We ran DFT (PBE) on Ga2Al3Sb4As (space group R3m) and found that its density is 4.487 g/cm³, its mean distance to the nearest neighbour is 2.631 Å, its lattice constant a is 4.346 Å, its lattice constant c is 53.09 Å and its mean distance from the Sb site to its 4 nearest neighbours is 2.680 Å.
We ran DFT (PBEsol) on a free-standing 2D crystal of PtS2 and found that its mean distance to the nearest neighbour is 2.378 Å, its height between the outermost atoms is 2.442 Å, its lattice constant a is 3.534 Å and its mean distance from the Pt site to its 6 nearest neighbours is 2.378 Å.
When Mn2SiMoO7 (space group Cm) is calculated with PET-OMat-S (machine-learned potential), the bulk modulus is 98 GPa.
We ran DFT (PBEsol) on ScBiH6 (space group Fm-3m) and found that its lowest optical phonon at the zone centre (negative if imaginary) is -94.66 cm⁻¹.